First-principles data

At the GGA-PBEsol level, a neutral Ba vacancy (3-fold site) in Ba2Mg2Sb2O (P63/mmc) (42-atom cell) shows a mean outward relaxation of the nearest neighbours around the defect of 0.234 angstrom and a largest displacement magnitude among host-lattice atoms of 0.337 angstrom.
According to r²SCAN, a neutral manganese vacancy (V_Mn) (site 1 of 2) in Mn2Fe9Co5 (#123) (simulation box of 32 atoms) has a mean outward relaxation of the nearest neighbours around the defect of -0.123 angstrom and a largest displacement magnitude among host-lattice atoms of 0.123 angstrom.
At the r²SCAN level, a neutral arsenic vacancy (V_As) (next to 4 Sc and 2 Ti) in Sc4TiAs5 (#87) (simulation box of 40 atoms) shows a mean outward relaxation of the nearest neighbours around the defect of 0.105 angstrom and a largest displacement magnitude among host-lattice atoms of 0.215 angstrom.
According to r²SCAN, a neutral silver vacancy (V_Ag) (site 1 of 2) in LiAg3I4 (#121) (simulation box of 32 atoms) has a mean outward relaxation of the nearest neighbours around the defect of -0.131 angstrom and a largest displacement magnitude among host-lattice atoms of 0.132 angstrom.
According to r²SCAN, a neutral aluminum vacancy (V_Al) (site 2 of 3) in MoRu4Al3 (#123) (simulation box of 32 atoms) has a mean outward relaxation of the nearest neighbours around the defect of -0.021 angstrom and a largest displacement magnitude among host-lattice atoms of 0.062 angstrom.
According to r²SCAN, a neutral gold vacancy (V_Au) (site 4 of 7) in Au12In3Bi (#38) (simulation box of 32 atoms) has a mean outward relaxation of the nearest neighbours around the defect of -0.074 angstrom and a largest displacement magnitude among host-lattice atoms of 0.340 angstrom.
According to r²SCAN, a neutral nitrogen vacancy (V_N) (site 4 of 8) in ordered In0.75Ga0.125Al0.125N (#8) (simulation box of 32 atoms) has a mean outward relaxation of the nearest neighbours around the defect of -0.004 angstrom and a largest displacement magnitude among host-lattice atoms of 0.202 angstrom.
At the r²SCAN level, a neutral K vacancy in K2LaRuO6 (Fm-3m) (30-atom cell) shows a mean outward relaxation of the nearest neighbours around the defect of 0.049 angstrom and a largest displacement magnitude among host-lattice atoms of 0.082 angstrom.
According to r²SCAN, a neutral cesium vacancy (V_Cs) in Cs2MgI4 (#139) (simulation box of 35 atoms) has a mean outward relaxation of the nearest neighbours around the defect of 0.066 angstrom and a largest displacement magnitude among host-lattice atoms of 0.202 angstrom.
At the r²SCAN level, neutral antisite lithium on the calcium sublattice (Li_Ca) in LiCaCl3 (#161) (simulation box of 40 atoms) shows a mean outward relaxation of the nearest neighbours around the defect of -0.091 angstrom and a largest displacement magnitude among host-lattice atoms of 0.258 angstrom.
According to r²SCAN, a neutral Cu vacancy in HfPt6Cu (P4/mmm) (32-atom cell) has a mean outward relaxation of the nearest neighbours around the defect of -0.014 angstrom and a largest displacement magnitude among host-lattice atoms of 0.035 angstrom.
According to GGA-PBEsol, a neutral gadolinium vacancy (V_Gd) in Gd2CuO4 (gadolinium copper oxide) (#64) (simulation box of 28 atoms) has a mean outward relaxation of the nearest neighbours around the defect of 0.156 angstrom and a largest displacement magnitude among host-lattice atoms of 0.369 angstrom.
According to r²SCAN, a neutral lanthanum vacancy (V_La) in La2AlSi2 (#127) (simulation box of 30 atoms) has a mean outward relaxation of the nearest neighbours around the defect of -0.035 angstrom and a largest displacement magnitude among host-lattice atoms of 0.103 angstrom.
According to r²SCAN, a neutral cadmium vacancy (V_Cd) (site 3 of 3) in Cd3Hg2ZnS6 (#156) (simulation box of 48 atoms) has a mean outward relaxation of the nearest neighbours around the defect of -0.153 angstrom and a largest displacement magnitude among host-lattice atoms of 0.237 angstrom.
At the GGA-PBEsol level, a neutral selenium vacancy (V_Se) (site 2 of 3) in Cr7Se8 (#12) (simulation box of 30 atoms) shows a mean outward relaxation of the nearest neighbours around the defect of -0.316 angstrom and a largest displacement magnitude among host-lattice atoms of 1.018 angstrom.
At the r²SCAN level, a neutral silicon vacancy (V_Si) (site 1 of 7) in Si13C (#44) (simulation box of 28 atoms) shows a mean outward relaxation of the nearest neighbours around the defect of 0.035 angstrom and a largest displacement magnitude among host-lattice atoms of 0.386 angstrom.
At the r2SCAN+D3(BJ) level, a neutral niobium vacancy (V_Nb) in HfNbSeTe3 (#6) (simulation box of 24 atoms) shows a mean outward relaxation of the nearest neighbours around the defect of -0.028 angstrom and a largest displacement magnitude among host-lattice atoms of 0.108 angstrom.
At the r²SCAN level, neutral antisite cobalt on the iron sublattice (Co_Fe) in Mn3FeCo4 (#123) (simulation box of 32 atoms) shows a mean outward relaxation of the nearest neighbours around the defect of -0.020 angstrom and a largest displacement magnitude among host-lattice atoms of 0.021 angstrom.
According to r²SCAN, a neutral sulfur vacancy (V_S) (site 3 of 8) in ordered Hg0.125Zn0.875S (#8) (simulation box of 32 atoms) has a mean outward relaxation of the nearest neighbours around the defect of -0.137 angstrom and a largest displacement magnitude among host-lattice atoms of 0.649 angstrom.
At the HSE level, a neutral F vacancy in BaAlBO3F2 (P63/m) (48-atom cell) shows a mean outward relaxation of the nearest neighbours around the defect of 0.008 angstrom and a largest displacement magnitude among host-lattice atoms of 0.029 angstrom.
At the r²SCAN level, a neutral palladium vacancy (V_Pd) in BaSr3Pd (#221) (simulation box of 35 atoms) shows a mean outward relaxation of the nearest neighbours around the defect of 0.082 angstrom and a largest displacement magnitude among host-lattice atoms of 0.082 angstrom.
According to r²SCAN, a neutral hydrogen vacancy (V_H) in NaMgIrH6 (#216) (simulation box of 36 atoms) has a mean outward relaxation of the nearest neighbours around the defect of 0.013 angstrom and a largest displacement magnitude among host-lattice atoms of 0.054 angstrom.
According to r²SCAN, a neutral Pt-on-Mg antisite in Mg2Pt6B (P4/mmm) (36-atom cell) has a mean outward relaxation of the nearest neighbours around the defect of 0.009 angstrom and a largest displacement magnitude among host-lattice atoms of 0.065 angstrom.
According to r²SCAN, a neutral vanadium vacancy (Vac_V) in V3P (#223) (simulation box of 32 atoms) has a mean outward relaxation of the nearest neighbours around the defect of 0.006 angstrom and a largest displacement magnitude among host-lattice atoms of 0.129 angstrom.